Relaxed structures from a DFT study of MoO2Cl2 adsorbed on fluorinated wurtzite ZnO(0001), with 5.6 bridging F per nm²

They can include metastable forms and reference structures, such as a clean host or a free molecule. Learned potentials proposed many of the starting structures, and made any amorphous part.

A slab (Cl2F6H6MoO50Zn48), relaxed in r2SCAN+rVV10 with the first 54 atoms held:
113
Lattice="11.174 0 0 -5.587 9.677 0 0 0 32" pbc="T T F"
H 0.863 1.576 5
H 6.45 1.576 5
H 0.863 4.802 5
H 6.45 4.801 5
H 0.863 8.027 5
H 6.45 8.027 5
O 0.86 1.577 5.964
O 6.447 1.577 5.964
O 3.672 3.197 5.997
O 9.259 3.197 5.997
O 0.86 4.803 5.964
O 6.447 4.803 5.964
O -1.915 6.423 5.997
O 3.672 6.423 5.997
O 0.86 8.028 5.964
O 6.447 8.029 5.964
O -1.915 9.648 5.997
O 3.672 9.649 5.997
Zn 4.475 1.585 6.592
Zn 10.062 1.585 6.592
Zn 1.898 3.19 6.626
Zn 7.486 3.19 6.626
Zn -1.112 4.81 6.592
Zn 4.475 4.81 6.592
Zn -3.688 6.416 6.626
Zn 1.899 6.416 6.626
Zn -1.112 8.036 6.592
Zn 4.475 8.036 6.592
Zn -3.688 9.642 6.626
Zn 1.898 9.642 6.626
O 4.606 1.587 8.586
O 10.193 1.587 8.586
O 1.752 3.179 8.559
O 7.339 3.179 8.559
O -0.981 4.812 8.586
O 4.606 4.812 8.586
O 1.752 6.405 8.559
O 7.339 6.405 8.559
O -0.981 8.038 8.586
O 4.606 8.038 8.586
O -3.836 9.63 8.559
O 1.752 9.63 8.559
Zn 3.638 3.2 9.166
Zn 9.225 3.2 9.166
Zn -1.949 6.425 9.166
Zn 3.638 6.425 9.166
Zn -1.949 9.651 9.166
Zn 3.638 9.651 9.166
Zn 0.864 1.565 9.272
Zn 6.451 1.565 9.272
Zn 0.864 4.791 9.272
Zn 6.451 4.79 9.272
Zn 0.864 8.016 9.272
Zn 6.451 8.016 9.272
O 3.605 3.215 11.104
O -1.952 6.363 11.146
O 3.617 6.442 11.117
O -1.989 9.654 11.137
O 6.407 1.609 11.21
O 9.222 3.164 11.174
O 0.88 4.849 11.213
O 6.482 4.802 11.206
O 6.464 7.984 11.241
O 0.853 8.052 11.194
O 3.607 9.641 11.175
O 0.874 1.553 11.252
Zn 4.567 4.821 11.702
Zn -1.042 8.02 11.691
Zn 4.513 1.615 11.773
Zn 10.158 1.557 11.799
Zn -0.988 4.772 11.804
Zn 4.564 8.009 11.79
Zn 1.8 3.23 11.85
Zn 7.364 3.188 11.897
Zn 7.41 6.375 11.933
Zn 1.809 6.469 11.894
Zn -3.794 9.59 11.905
Zn 1.731 9.672 11.855
O 4.59 4.849 13.601
O -1.107 8.013 13.618
O 4.364 1.672 13.705
O 7.238 0.076 13.817
O 10.201 1.492 13.837
O 1.755 3.254 13.793
O -0.899 4.664 13.782
O 1.838 6.65 13.827
O 4.559 8.036 13.756
O 7.38 3.169 13.864
O 7.51 6.316 13.922
O -3.817 9.525 13.932
Zn 3.508 9.568 14.19
Zn 0.947 1.585 14.253
Zn 9.243 3.132 14.311
Zn -1.76 6.334 14.328
Zn -1.885 9.64 14.312
Zn 6.183 1.642 14.528
Zn 3.646 3.369 14.48
Zn 6.318 4.764 14.526
Zn 0.976 4.989 14.542
Zn 3.702 6.354 14.495
Zn 6.373 7.849 14.496
Zn 0.667 8.112 14.5
F -0.186 6.443 15.633
F -0.305 9.636 15.626
F 5.418 3.204 15.66
F 2.73 4.876 15.66
F 5.486 6.374 15.659
O 3.423 9.563 16.256
F -5.201 9.046 16.461
Cl 1.115 2.059 16.653
Cl 9.202 2.81 16.774
Mo 10.315 0.696 17.047
O 10.143 0.456 18.679

A slab (Cl2F6H6MoO50Zn48), relaxed in r2SCAN+rVV10 with the first 54 atoms held:
113
Lattice="11.174 0 0 -5.587 9.677 0 0 0 32" pbc="T T F"
H 0.863 1.576 5
H 6.45 1.576 5
H 0.863 4.802 5
H 6.45 4.801 5
H 0.863 8.027 5
H 6.45 8.027 5
O 0.86 1.577 5.964
O 6.447 1.577 5.964
O 3.672 3.197 5.997
O 9.259 3.197 5.997
O 0.86 4.803 5.964
O 6.447 4.803 5.964
O -1.915 6.423 5.997
O 3.672 6.423 5.997
O 0.86 8.028 5.964
O 6.447 8.029 5.964
O -1.915 9.648 5.997
O 3.672 9.649 5.997
Zn 4.475 1.585 6.592
Zn 10.062 1.585 6.592
Zn 1.898 3.19 6.626
Zn 7.486 3.19 6.626
Zn -1.112 4.81 6.592
Zn 4.475 4.81 6.592
Zn -3.688 6.416 6.626
Zn 1.899 6.416 6.626
Zn -1.112 8.036 6.592
Zn 4.475 8.036 6.592
Zn -3.688 9.642 6.626
Zn 1.898 9.642 6.626
O 4.606 1.587 8.586
O 10.193 1.587 8.586
O 1.752 3.179 8.559
O 7.339 3.179 8.559
O -0.981 4.812 8.586
O 4.606 4.812 8.586
O 1.752 6.405 8.559
O 7.339 6.405 8.559
O -0.981 8.038 8.586
O 4.606 8.038 8.586
O -3.836 9.63 8.559
O 1.752 9.63 8.559
Zn 3.638 3.2 9.166
Zn 9.225 3.2 9.166
Zn -1.949 6.425 9.166
Zn 3.638 6.425 9.166
Zn -1.949 9.651 9.166
Zn 3.638 9.651 9.166
Zn 0.864 1.565 9.272
Zn 6.451 1.565 9.272
Zn 0.864 4.791 9.272
Zn 6.451 4.79 9.272
Zn 0.864 8.016 9.272
Zn 6.451 8.016 9.272
O 3.597 3.167 11.132
O 9.198 3.221 11.137
O -1.996 6.424 11.127
O 3.601 6.417 11.121
O -1.988 9.624 11.14
O 3.584 9.659 11.129
O 0.885 1.566 11.228
O 6.474 1.589 11.235
O 0.877 4.788 11.236
O 6.46 4.788 11.211
O 0.879 8.033 11.239
O 6.454 8.049 11.213
Zn 4.562 1.556 11.713
Zn 10.147 1.592 11.689
Zn -1.03 4.836 11.746
Zn 4.554 4.794 11.683
Zn -1.032 8.017 11.746
Zn 4.55 8.041 11.692
Zn 1.791 3.172 11.936
Zn 7.39 3.206 11.936
Zn 1.793 6.406 11.908
Zn 7.348 6.421 11.886
Zn 1.783 9.652 11.939
Zn -3.797 9.634 11.954
O 10.113 1.615 13.62
O 4.51 4.774 13.608
O 4.491 8.051 13.619
O 4.562 1.5 13.656
O -1.038 4.906 13.695
O -1.023 7.969 13.693
O 7.286 6.429 13.835
O 1.831 3.148 13.939
O 7.433 3.24 13.937
O 1.824 6.392 13.898
O 7.375 0 13.959
O -3.781 9.625 13.95
Zn 3.743 3.143 14.296
Zn -1.833 3.245 14.325
Zn 3.73 6.407 14.296
Zn 3.714 9.675 14.31
Zn -2.01 6.436 14.386
Zn -1.892 9.584 14.381
Zn 0.695 1.559 14.546
Zn 6.338 1.659 14.498
Zn 0.76 4.759 14.497
Zn 6.271 4.831 14.522
Zn 0.787 8.004 14.466
Zn 6.255 8.027 14.539
F -0.236 3.214 15.623
F 5.348 3.194 15.602
F 5.29 6.416 15.617
F 5.305 9.666 15.618
F 0.15 6.366 15.867
Cl -0.373 9.522 16.235
Cl -2.569 6.659 16.665
F 1.376 7.445 17.832
Mo -0.397 6.869 17.851
O -0.361 5.362 18.573
O -1.106 7.886 18.979

A slab (F6H6O48Zn48), relaxed in r2SCAN+rVV10 with the first 54 atoms held:
108
Lattice="11.174 0 0 -5.587 9.677 0 0 0 28" pbc="T T F"
H 0.863 1.576 5
H 6.45 1.576 5
H 0.863 4.802 5
H 6.45 4.801 5
H 0.863 8.027 5
H 6.45 8.027 5
O 0.86 1.577 5.964
O 6.447 1.577 5.964
O 3.672 3.197 5.997
O 9.259 3.197 5.997
O 0.86 4.803 5.964
O 6.447 4.803 5.964
O -1.915 6.423 5.997
O 3.672 6.423 5.997
O 0.86 8.028 5.964
O 6.447 8.029 5.964
O -1.915 9.648 5.997
O 3.672 9.649 5.997
Zn 4.475 1.585 6.592
Zn 10.062 1.585 6.592
Zn 1.898 3.19 6.626
Zn 7.486 3.19 6.626
Zn -1.112 4.81 6.592
Zn 4.475 4.81 6.592
Zn -3.688 6.416 6.626
Zn 1.899 6.416 6.626
Zn -1.112 8.036 6.592
Zn 4.475 8.036 6.592
Zn -3.688 9.642 6.626
Zn 1.898 9.642 6.626
O 4.606 1.587 8.586
O 10.193 1.587 8.586
O 1.752 3.179 8.559
O 7.339 3.179 8.559
O -0.981 4.812 8.586
O 4.606 4.812 8.586
O 1.752 6.405 8.559
O 7.339 6.405 8.559
O -0.981 8.038 8.586
O 4.606 8.038 8.586
O -3.836 9.63 8.559
O 1.752 9.63 8.559
Zn 3.638 3.2 9.166
Zn 9.225 3.2 9.166
Zn -1.949 6.425 9.166
Zn 3.638 6.425 9.166
Zn -1.949 9.651 9.166
Zn 3.638 9.651 9.166
Zn 0.864 1.565 9.272
Zn 6.451 1.565 9.272
Zn 0.864 4.791 9.272
Zn 6.451 4.79 9.272
Zn 0.864 8.016 9.272
Zn 6.451 8.016 9.272
O 3.607 3.214 11.108
O 9.209 3.189 11.143
O -1.947 6.38 11.131
O 3.614 6.422 11.12
O 0.888 1.557 11.231
O 6.426 1.616 11.226
O 0.901 4.827 11.207
O 6.491 4.776 11.213
O 0.842 8.036 11.202
O 3.58 9.608 11.162
O -2.015 9.668 11.15
O 6.475 8.007 11.261
Zn 10.151 1.568 11.672
Zn 4.575 4.807 11.715
Zn -1.058 8.037 11.696
Zn 4.521 1.618 11.769
Zn -0.977 4.782 11.77
Zn 4.565 7.986 11.759
Zn 1.805 3.212 11.888
Zn 1.8 6.445 11.917
Zn 7.416 6.364 11.893
Zn 1.7 9.658 11.858
Zn 7.399 3.185 11.963
Zn -3.812 9.631 11.972
O 10.14 1.445 13.624
O 4.633 4.847 13.618
O -1.142 8.055 13.623
O 4.415 1.676 13.703
O -0.877 4.721 13.714
O 4.549 8.01 13.749
O 1.793 3.203 13.829
O 1.825 6.609 13.847
O 7.25 0.033 13.862
O 7.494 3.152 13.947
O 7.518 6.303 13.879
Zn 3.531 9.575 13.977
O -3.88 9.597 14.056
Zn 3.679 0.006 14.332
Zn -1.754 6.342 14.296
Zn 0.763 1.667 14.385
Zn -1.773 3.123 14.362
Zn 6.394 7.833 14.392
Zn 6.219 1.641 14.541
Zn 3.67 3.362 14.482
Zn 6.366 4.753 14.528
Zn 3.697 6.329 14.502
Zn 0.639 8.074 14.509
Zn 0.952 4.915 14.598
F -0.21 6.467 15.636
F -0.31 9.651 15.634
F -0.293 2.815 15.704
F 5.454 3.214 15.663
F 2.76 4.868 15.672
F 5.539 6.464 15.653
